1. orthorhombic Mg2BaSe3 (Immm, No. 71): r²SCAN+rVV10 calculated min. direct gap 2.30 eV
2. TiRuIrGa (F-43m), at 600 K: DFT-r2SCAN median mean free path Λ of thermal energy carriers 19 nm, median group velocity of heat-carrying phonons 2.7 km/s, median relaxation time τ of the heat carriers 7.2 ps